monoclinic Ba₃Cu₂Sb₄ in C2/m, No. 12 | r²SCAN+rVV10 | rigidity modulus 22.7 GPa | E-modulus 57.6 GPa | transverse contraction ratio 0.27 | volumetric mass density 6.02 g/cm3 | bulk modulus of elasticity 39.3 GPa | universal elastic anisotropy (AU) 0.39
Ti2O(PO4)2·2H2O in P-1 | r2SCAN meta-GGA | energy above hull (E_hull) 0.0 meV/atom | cohesive energy per atom 5.28 eV per atom | volumetric mass density 2.67 g/cm3
Sr2CuAg2 in C2/m | r2SCAN meta-GGA | average Bader volume per Sr atom 21.9 Å³ | average Bader volume per Cu atom 24.5 Å³ | average Bader volume per Ag atom 34.2 Å³
orthorhombic Fe₂OF₃ in Amm2, No. 38 | r²SCAN+U | conduction-band density-of-states effective mass 11 mₑ | conduction band effective density of states Nc at 300 K 9.5e+20 per cm³ | energy difference from the first conduction band to the next with the same spin 0.04 eV | separation between the spin-up and spin-down conduction band minima 2.32 eV | valence-band hole effective mass 7.7 mₑ | hole density-of-states effective mass 15 mₑ
hexagonal PtCuZn₃Sn₂ in P6₃/mmc, No. 194 | r2SCAN meta-GGA | 400–700 nm absorption cross section per volume of a sphere in water in the small-particle limit 12 μm²/μm³ | 700–1350 nm absorption cross section per volume of a sphere in water in the small-particle limit 3.7 μm²/μm³
cubic LiBa₄Sb₃O₁₂ in Im-3m, No. 229 | r2SCAN meta-GGA | avg. Bader charge (Li) 0.92 e | avg. Bader charge (Ba) 1.60 e | avg. Bader charge (Sb) 2.99 e | avg. Bader charge (O) -1.36 e
tetragonal V₄CrMn in P4/mmm, No. 123 | r2SCAN meta-GGA | V/N 12.4 A^3/atom
trigonal CsCrGe₂Cl₈ in P-3, No. 147 | r²SCAN+U+rVV10 | avg. Bader charge (Cs) 0.89 e | avg. Bader charge (Cr) 1.65 e | avg. Bader charge (Ge) 1.19 e | avg. Bader charge (Cl) -0.62 e
monoclinic TiPdSi in P2₁/m, No. 11 | r2SCAN meta-GGA | resistivity × MFP, worst axis 66.7 ×10⁻¹⁶ Ω m²
Cu3Au3Al2 in Pmmm | r2SCAN meta-GGA | plasma frequency 7.79 eV | root-mean-square Fermi velocity 11.2 ×10⁵ m/s | resistivity–mean free path product (ρλ) 9.31 ×10⁻¹⁶ Ω m² | minimum plasma frequency 7.57 eV | ħω_p (max) 8.04 eV | resistivity–mean free path product along the best axis 8.83 ×10⁻¹⁶ Ω m²
tetragonal Y₃MgAg₄ in P4/mmm, No. 123 | r2SCAN meta-GGA | number of electrons in occupied 4d states per Y atom 2.3 | mean energy of the filled yttrium 4d states measured from the Fermi level -1.92 eV | number of electrons in occupied 4d states per Ag atom 9.8 | mean energy of the filled silver 4d states measured from the Fermi level -5.21 eV
rhombohedral LaNi₂RhGa₄ in R-3m, No. 166 | r2SCAN meta-GGA | elastic constant C11 210 GPa | elastic constant C12 83.1 GPa | elastic constant C13 68.6 GPa | elastic constant C33 156 GPa | elastic constant C44 58.6 GPa | elastic constant C14 -31.9 GPa
SrY2Si3O10 in P-1 | r2SCAN meta-GGA | elastic constant C24 2.3 GPa | elastic constant C25 7.4 GPa | elastic constant C26 -2.4 GPa | elastic constant C34 18.1 GPa | elastic constant C35 -7.6 GPa | elastic constant C36 -12.4 GPa
tetragonal Sm₂Ru₅Ga₉ in I4/mmm, No. 139 | r2SCAN meta-GGA | plasma frequency 2.30 eV | root-mean-square Fermi velocity 3.97 ×10⁵ m/s | resistivity–mean free path product (ρλ) 43.0 ×10⁻¹⁶ Ω m² | minimum plasma frequency 2.19 eV | ħω_p (max) 2.50 eV | resistivity–mean free path product along the best axis 40.1 ×10⁻¹⁶ Ω m²
orthorhombic Ti₂GaSi₃ in Amm2, No. 38 | r2SCAN meta-GGA | imaginary part of the dielectric constant due to interband transitions at 3 eV 21 | imaginary part of the dielectric constant due to interband transitions at 5 eV 18
orthorhombic RuPtGaAl in Pmmm, No. 47 | r2SCAN meta-GGA | Pt–Al nearest-neighbor distance 2.61 Å | Ru–Ga nearest-neighbor distance 2.61 Å
hexagonal Sr₃La in P-6m2, No. 187 | r2SCAN meta-GGA | Sr 4d PDOS at EF (states/eV/Sr atom) 0.28 | La 5d PDOS at EF (states/eV/La atom) 0.42 | La 4f PDOS at EF (states/eV/La atom) 0.044
orthorhombic Ti₆PdC₄ in Cmcm, No. 63 | r2SCAN meta-GGA | elastic constant C11 399 GPa | elastic constant C12 132 GPa | elastic constant C13 107 GPa | elastic constant C22 382 GPa | elastic constant C23 127 GPa | elastic constant C33 347 GPa
PbAl2Se2S2 in Cccm | r²SCAN+rVV10 | selenium electric field gradient (Vzz) 6.37 ×10²¹ V/m² | asymmetry parameter η of the Se EFG tensor 0.76 | sulfur electric field gradient (Vzz) 3.12 ×10²¹ V/m² | asymmetry parameter η of the S EFG tensor 0.72 | S quadrupolar coupling constant CQ (absolute value) 5.24 MHz | S NQR frequency ν_NQR (highest line) 2.84 MHz
hexagonal Hf₄InGaN₂ in P-6m2, No. 187 | r2SCAN meta-GGA | N(EF) including spin-orbit coupling 0.26 per eV per atom
orthorhombic Mg₆PtCu₅ in Cmmm, No. 65 | r2SCAN meta-GGA | Fermi-level density of states 0.30 per eV per atom
orthorhombic Ba₃SnO in Imma, No. 74 | r²SCAN+rVV10 | imaginary part of the dielectric constant due to interband transitions at 3 eV 7.3 | imaginary part of the dielectric constant due to interband transitions at 5 eV 4.5
Mg2NiIr3Ge4 in P-4m2 | r2SCAN meta-GGA | compression modulus 148 GPa
orthorhombic RbKAgAs in Ama2, No. 40 | r²SCAN + spin-orbit coupling | spin splitting of the valence band 1 meV | CB spin splitting 1 meV
C14H17F2NO4 in P-1 | HSE06 hybrid DFT | computed VBM–CBM gap 5.25 eV
monoclinic CaLa₂TiO₆ in P2₁/c, No. 14 | r2SCAN meta-GGA | compression modulus 150 GPa
manganostibite (Mn₇SbO₈(AsO₄)) | r²SCAN+U | total spin magnetic moment with spin-orbit coupling 5.00 μB per formula unit
cubic Cu₃Al₄PaO₁₂ in Im-3, No. 204 | r2SCAN meta-GGA | total magnetic moment per atom 0.10 μB/atom
rhombohedral Zn₄FeSe₅ in R3m, No. 160 | r2SCAN meta-GGA | avg. Bader charge (Zn) 0.83 e | avg. Bader charge (Fe) 0.96 e | avg. Bader charge (Se) -0.86 e
monoclinic PdTiSe₂ in P2₁/c, No. 14 | r²SCAN+rVV10 | plasma frequency 0.31 eV | root-mean-square Fermi velocity 1.64 ×10⁵ m/s | resistivity–mean free path product (ρλ) 941 ×10⁻¹⁶ Ω m² | minimum plasma frequency 0.17 eV | ħω_p (max) 0.47 eV | resistivity–mean free path product along the best axis 429 ×10⁻¹⁶ Ω m²
monoclinic Rb₂Cd₃Br₈ in C2/m, No. 12 | r²SCAN+rVV10 shifted to the HSE06 gap | 589 nm index of refraction with vibration direction approximately normal to (100) 1.83 | refractive index at 589 nm at 3° to the c axis 1.84 | refractive index nb at 589 nm 1.85
monoclinic Pu(SeO₃)₂ in P2₁/c, No. 14 | r2SCAN meta-GGA | ΔEf -1.73 eV per atom